Task: estimate the DFT-r2SCAN result for La2NiRh3 (R-3m).
Answer: 5d-projected local density of states at the Fermi level per eV per lanthanum atom 0.28, 4f-projected local density of states at the Fermi level per eV per lanthanum atom 0.046, 3d-projected local density of states at the Fermi level per eV per nickel atom 0.71 and 4d-projected local density of states at the Fermi level per eV per rhodium atom 0.48

Q: What does DFT-r2SCAN give for TlFeTiS3 (P-1)?
A: The E_f is -1.01 eV atom⁻¹.

Task: estimate the DFT-r2SCAN result for LaMgSi2 (I41/amd).
Answer: average partial charge on lanthanum by Bader partitioning 1.41 e, average partial charge on magnesium by Bader partitioning 1.35 e and average partial charge on silicon by Bader partitioning -1.38 e

Task: estimate the DFT-r2SCAN result for LaInGe2 (P42mc).
Answer: interband ε_2 at 0.5 eV 54, interband ε_2 at 0.75 eV 46, interband ε_2 at 1 eV 36, interband ε_2 at 1.25 eV 37, interband ε_2 at 1.5 eV 31 and interband ε_2 at 2 eV 24

Q: What does DFT-r2SCAN give for SrZn(AsO4)(OH) (P212121)?
A: The calculated bandgap is 3.52 eV.

Task: estimate the r2SCAN shifted to the HSE06 gap result for Li2SmSbS4 (P2/m).
Answer: refractive index n (λ → ∞) 2.80, high-frequency dielectric constant ε_∞ 7.86, refractive index at 589 nm 3.13, long-wavelength birefringence 0.187, Δn at 589 nm 0.276 and energy at which direct absorption first reaches 1 per micrometre 2.50 eV

Task: estimate the r2SCAN shifted to the HSE06 gap result for Mg2InVO6 (R3).
Answer: ordinary index n_o at 589 nm (E ⊥ c) 2.35 and refractive index at 589 nm for light polarized along c 2.23

Task: estimate the r2SCAN+rVV10 shifted to the HSE06 gap result for AgBSe2 (C2/c).
Answer: refractive index n (λ → ∞) 2.73, high-frequency dielectric constant ε_∞ 7.43, refractive index at 589 nm 3.01, long-wavelength birefringence 0.263, Δn at 589 nm 0.388 and energy at which direct absorption first reaches 1 per micrometre 2.34 eV

Task: estimate the r2SCAN+rVV10 result for HoPaSe4 (C2/m) (remark: 4f levels left out).
Answer: energy above the ground-state hull 22 meV atom⁻¹ and ρ 6.60 g cm⁻³

Q: What does r2SCAN shifted to the HSE06 gap give for Li2Cu2NpS4 (C2/m)?
A: The n(589 nm) at 28° from c is 2.59, the index of refraction along b at a wavelength of 589 nm is 2.76 and the index of refraction at 59° to the a-axis for a wavelength of 589 nm is 3.51.

Q: What does DFT-r2SCAN give for Ag6ZnGa (P-1)?
A: The average Bader volume of Ag is 18.3 Å³, the average Bader volume of Zn is 14.9 Å³ and the average Bader volume of Ga is 16.4 Å³.

Task: estimate the r2SCAN shifted to the HSE06 gap result for NaAgCaF4 (Imma).
Answer: energy at which direct absorption first reaches 1 per micrometre 5.14 eV, calculated energy difference ΔE (absorption onset minus band gap) 0.67 eV, energy at which direct absorption first reaches 10 per micrometre 7.34 eV, coefficient of direct absorption for 589 nm light 0.00 per μm and theoretical maximum power conversion efficiency of a 0.5 μm thick solar cell from direct absorption 0.0 %